1. missing O atom near the interface of amorphous SiO2 with amorphous InGaZnO4, 0.8 Å into the amorphous InGaZnO4 from interface 1, total charge 0, reaction: among the atoms of the O vacancy + H2, a step that breaks Ga-H, In-O, In-O, In-Si and O-H and forms Ga-H, In-O, In-O and Si-H: hybrid DFT (HSE06) (remark: one path at one site in one model; not checked against measurements) EFS − EIS -0.20 eV
2. O dangling bond (backed by one Si) near the interface of SiO2 on Si0.75Ge0.25(001) strained to Si, 5.3 Å into the amorphous SiO2 from interface 1, total charge 0, reaction: O-H + H′2 → O-H′ + HH′: HISS (remark: one path at one site in one model; the reactants have a lower arrangement; the products have a lower arrangement; the same calculation in HSE06 missed its lab check) EFS − EIS -0.08 eV
3. regular Ge-Ge bond near the nitrided GeO2/Ge(001) interface, 1.1 Å into the Ge from interface 2, total charge 0, reaction: among the atoms of Ge-Ge + H2O, a step that breaks Ge-Ge and O-H and forms Ge-H and Ge-H: r2SCAN+rVV10 (remark: one path at one site in one model; not checked against measurements) EFS − EIS 0.92 eV
4. missing O atom near the interface of amorphous HfO2 with amorphous SiO2, 1.5 Å into the amorphous SiO2 from interface 1, total charge +2, reaction: H in the O vacancy + H on a nearby anion → the vacancy + H2: hybrid DFT (HSE06) (remark: one path at one site in one model; the reactants have a lower arrangement; not checked against measurements) EFS − EIS -0.15 eV